Simulation summary

RhCuRb2F6 (#225) | DFT (r2SCAN) | number of electrons in occupied 2p states per F atom 5.7 | centre of gravity of the occupied F 2p states with respect to the top of the valence band -5.37 eV
ZrYSr2O6 (#14) | DFT (r2SCAN) | number of electrons in occupied 4d states per Y atom 1.2 | mean energy of the filled yttrium 4d states measured from the Fermi level -1.98 eV | number of electrons in occupied 4d states per Zr atom 1.8 | mean energy of the filled zirconium 4d states measured from the Fermi level -2.41 eV | number of electrons in occupied 2p states per O atom 5.0 | mean energy of the filled oxygen 2p states measured from the Fermi level -1.35 eV
C12H8N2O4Se (C2/c) | r²SCAN+rVV10 | number of electrons in occupied 2p states per N atom 1.9 | centre of gravity of the occupied N 2p states with respect to the top of the valence band -8.40 eV | number of electrons in occupied 4p states per Se atom 3.8 | centre of gravity of the occupied Se 4p states with respect to the top of the valence band -2.49 eV
GaFeLa2O6 (#14) | r²SCAN+U | number of electrons in occupied 4s states per Ga atom 0.5 | centre of gravity of the occupied Ga 4s states with respect to the top of the valence band -6.41 eV | number of electrons in occupied 4p states per Ga atom 0.7 | centre of gravity of the occupied Ga 4p states with respect to the top of the valence band -4.16 eV | number of electrons in occupied 2p states per O atom 4.9 | centre of gravity of the occupied O 2p states with respect to the top of the valence band -2.54 eV
V4Nb2C3S3 (#15) | DFT (r2SCAN) | number of electrons in occupied 4d states per Nb atom 4.1 | mean energy of the filled niobium 4d states measured from the Fermi level -4.29 eV | number of electrons in occupied 3d states per V atom 3.8 | mean energy of the filled vanadium 3d states measured from the Fermi level -2.95 eV | number of electrons in occupied 2p states per C atom 3.3 | mean energy of the filled carbon 2p states measured from the Fermi level -4.62 eV
TaRb2Cl4F2 (#12) | r²SCAN+rVV10 | number of electrons in occupied 2p states per F atom 5.5 | centre of gravity of the occupied F 2p states with respect to the top of the valence band -6.72 eV
Ba8PtIn2 (C2/m) | DFT (r2SCAN) | number of electrons in occupied 5p states per In atom 3.3 | mean energy of the filled indium 5p states measured from the Fermi level -0.83 eV
PaK3Br6 (#14) | r²SCAN+rVV10 | number of electrons in occupied 3p states per K atom 5.8 | centre of gravity of the occupied K 3p states with respect to the top of the valence band -15.96 eV | number of electrons in occupied 6d states per Pa atom 1.4 | centre of gravity of the occupied Pa 6d states with respect to the top of the valence band -5.73 eV | number of electrons in occupied 5f states per Pa atom 2.3 | centre of gravity of the occupied Pa 5f states with respect to the top of the valence band -0.36 eV
C3H6K2N10O4 (#2) | r²SCAN+rVV10 | number of electrons in occupied 3p states per K atom 6.0 | centre of gravity of the occupied K 3p states with respect to the top of the valence band -11.83 eV | number of electrons in occupied 2p states per C atom 2.2 | centre of gravity of the occupied C 2p states with respect to the top of the valence band -6.14 eV | number of electrons in occupied 2p states per O atom 5.0 | centre of gravity of the occupied O 2p states with respect to the top of the valence band -4.00 eV
AmSeS (#14) | DFT (r2SCAN) | number of electrons in occupied 6d states per Am atom 1.9 | number of electrons in occupied 5f states per Am atom 6.5 | mean energy of the filled americium 5f states measured from the Fermi level -0.67 eV | number of electrons in occupied 4p states per Se atom 4.1 | mean energy of the filled selenium 4p states measured from the Fermi level -3.40 eV | number of electrons in occupied 3p states per S atom 4.5
Li3Sc2HfS6 (C2/m) | DFT (r2SCAN) | number of electrons in occupied 3d states per Sc atom 1.7 | number of electrons in occupied 5d states per Hf atom 2.7 | number of electrons in occupied 3p states per S atom 4.9 | mean energy of the filled sulfur 3p states measured from the Fermi level -4.55 eV
AmCO3F (#189) | DFT (r2SCAN) | number of electrons in occupied 6d states per Am atom 1.0 | centre of gravity of the occupied Am 6d states with respect to the top of the valence band -5.67 eV | number of electrons in occupied 5f states per Am atom 6.2 | centre of gravity of the occupied Am 5f states with respect to the top of the valence band -0.74 eV | number of electrons in occupied 2p states per C atom 1.4 | centre of gravity of the occupied C 2p states with respect to the top of the valence band -7.37 eV
GaNa2BSe4 (#82) | DFT (r2SCAN) | number of electrons in occupied 4s states per Ga atom 1.0 | centre of gravity of the occupied Ga 4s states with respect to the top of the valence band -7.05 eV | number of electrons in occupied 4p states per Ga atom 1.8 | number of electrons in occupied 2p states per B atom 2.3 | number of electrons in occupied 4p states per Se atom 4.6 | centre of gravity of the occupied Se 4p states with respect to the top of the valence band -2.19 eV
gibbsite aluminum hydroxide | r²SCAN+rVV10 | number of electrons in occupied 3p states per Al atom 0.7 | centre of gravity of the occupied Al 3p states with respect to the top of the valence band -3.81 eV | number of electrons in occupied 2p states per O atom 5.1 | centre of gravity of the occupied O 2p states with respect to the top of the valence band -2.67 eV | number of electrons in occupied 1s states per H atom 0.3 | centre of gravity of the occupied H 1s states with respect to the top of the valence band -5.54 eV
GeS (germanium monosulfide) (#129) | r²SCAN+rVV10 | number of electrons in occupied 4s states per Ge atom 1.9 | centre of gravity of the occupied Ge 4s states with respect to the top of the valence band -7.02 eV | number of electrons in occupied 4p states per Ge atom 1.8 | number of electrons in occupied 3p states per S atom 4.5 | centre of gravity of the occupied S 3p states with respect to the top of the valence band -3.85 eV
Ta3InSe6 (#193) | r²SCAN+rVV10 | number of electrons in occupied 5s states per In atom 1.8 | mean energy of the filled indium 5s states measured from the Fermi level -3.35 eV | number of electrons in occupied 5p states per In atom 1.1 | number of electrons in occupied 5d states per Ta atom 4.0 | mean energy of the filled tantalum 5d states measured from the Fermi level -2.76 eV | number of electrons in occupied 4p states per Se atom 4.4
Cu5Sc4La (#123) | DFT (r2SCAN) | number of electrons in occupied 3d states per Cu atom 9.7 | mean energy of the filled copper 3d states measured from the Fermi level -3.30 eV
AlZn2CuSe4 (#121) | DFT (r2SCAN) | number of electrons in occupied 3d states per Cu atom 9.8 | centre of gravity of the occupied Cu 3d states with respect to the top of the valence band -1.27 eV | number of electrons in occupied 3d states per Zn atom 10 | centre of gravity of the occupied Zn 3d states with respect to the top of the valence band -7.09 eV | number of electrons in occupied 3p states per Al atom 1.7 | number of electrons in occupied 4p states per Se atom 5.0
InGd3N (#221) | DFT (r2SCAN) | number of electrons in occupied 5p states per In atom 2.5 | mean energy of the filled indium 5p states measured from the Fermi level -1.60 eV | number of electrons in occupied 2p states per N atom 4.0 | mean energy of the filled nitrogen 2p states measured from the Fermi level -3.73 eV
Ba3InGe (C2/m) | DFT (r2SCAN) | number of electrons in occupied 5p states per Ba atom 6.0 | centre of gravity of the occupied Ba 5p states with respect to the top of the valence band -14.21 eV | number of electrons in occupied 5s states per In atom 1.6 | centre of gravity of the occupied In 5s states with respect to the top of the valence band -4.82 eV | number of electrons in occupied 5p states per In atom 3.0 | centre of gravity of the occupied In 5p states with respect to the top of the valence band -0.80 eV
LaCu2AlGe (P4/nmm) | DFT (r2SCAN) | number of electrons in occupied 5d states per La atom 2.3 | mean energy of the filled lanthanum 5d states measured from the Fermi level -2.35 eV | number of electrons in occupied 4f states per La atom 0.2 | mean energy of the filled lanthanum 4f states measured from the Fermi level -1.83 eV | number of electrons in occupied 3d states per Cu atom 9.7 | mean energy of the filled copper 3d states measured from the Fermi level -3.34 eV
BiAgPt4 (#216) | DFT (r2SCAN) | number of electrons in occupied 6p states per Bi atom 2.7 | mean energy of the filled bismuth 6p states measured from the Fermi level -4.70 eV
ZnPd3La2 (#69) | DFT (r2SCAN) | number of electrons in occupied 3d states per Zn atom 9.9 | mean energy of the filled zinc 3d states measured from the Fermi level -7.49 eV
CuPtZrSc (#216) | DFT (r2SCAN) | number of electrons in occupied 3d states per Cu atom 9.7 | mean energy of the filled copper 3d states measured from the Fermi level -3.28 eV